With PBE, we obtain for KFeCl4 (Ama2, No. 40) a total magnetic moment per atom of 0.00 μB per atom. Calculations on MoO2-type TcO2 with r2SCAN yield a total magnetic moment per atom of 0.00 μB per atom. Calculations on Mn3MoO6 (R3, No. 146) with r²SCAN+U yield a minimum of the donor d character at the valence band edge and the acceptor d character at the conduction band edge of 50 %. With r2SCAN, we obtain for VCrNiGa (F-43m) a bulk modulus B_0 of 143 GPa.